TiPtS₄ in #164
functional: LDA
formation energy from the elements: -0.99 eV atom⁻¹

HgZn₃STe₃ in #160
functional: SevenNet-l3i5 (machine-learned potential)
formation energy from the elements: -0.40 eV atom⁻¹

Ba₂ZnAs₂ in #72
functional: r2SCAN
formation energy from the elements: -1.17 eV atom⁻¹

LaY2Al9 in R-3m
functional: SevenNet-l3i5 (machine-learned potential)
formation energy from the elements: -0.43 eV atom⁻¹

SrCaMg4Si2Sn2 in Amm2
functional: BEEF-vdW
formation energy from the elements: -0.30 eV atom⁻¹

CsSbCl₆ (cesium hexachloroantimonate(V)) in #148
functional: PBEsol
formation energy from the elements: -1.15 eV atom⁻¹

Ag₂CdGeS₃Se in #8
functional: r²SCAN+SOC
remark: doubtful: it includes the strain energy of another functional's geometry
formation energy from the elements: -0.43 eV atom⁻¹

BaPbIn₂N₂ in #74
functional: HSE06
formation energy from the elements: 0.14 eV atom⁻¹

InZnRhO₄ in #74
functional: r2SCAN
formation energy from the elements: -1.44 eV atom⁻¹

Ta₄TiVN₆ in #174
functional: LDA
formation energy from the elements: -1.61 eV atom⁻¹

VPtAl in #216
functional: PET-MAD-S 1.6 (machine-learned potential)
formation energy from the elements: -0.59 eV atom⁻¹

SrCuZnGa₂ in #119
functional: vdW-DF-cx
formation energy from the elements: -0.37 eV atom⁻¹

CsRbK₂I₄ in #10
functional: r2SCAN
formation energy from the elements: -1.84 eV atom⁻¹

Ga₂Te₂Se in #109
functional: WC
formation energy from the elements: -0.31 eV atom⁻¹

In₂Ga₃As₄Sb in #160
functional: LDA
remark: doubtful: it includes the strain energy of another functional's geometry
formation energy from the elements: -0.19 eV atom⁻¹

MnGa₄ in #229
functional: LDA
remark: doubtful: it includes the strain energy of another functional's geometry
formation energy from the elements: -0.19 eV atom⁻¹

Mg₃Cu₂Sn in #123
functional: HSE06
formation energy from the elements: -0.08 eV atom⁻¹

CuNiIn3 in P3m1
functional: TM
formation energy from the elements: -0.12 eV atom⁻¹

Cd3Hg2STe4 in R3m
functional: r²SCAN+rVV10
formation energy from the elements: -0.39 eV atom⁻¹

Ti₂GaN in #194
functional: SCAN+rVV10
remark: doubtful: it includes the strain energy of another functional's geometry
formation energy from the elements: -1.40 eV atom⁻¹

Ca₂AuO₂Br in #166
functional: PBEsol
formation energy from the elements: -2.13 eV atom⁻¹

ZrSn₃Te₈ in #10
functional: rev-vdW-DF2
remark: doubtful: it includes the strain energy of another functional's geometry
formation energy from the elements: -0.26 eV atom⁻¹

CaMg3C8 in Immm
functional: PET-OMAD-S (machine-learned potential)
formation energy from the elements: 0.42 eV atom⁻¹

PSF3 in Pmn21
functional: optPBE-vdW
formation energy from the elements: -2.00 eV atom⁻¹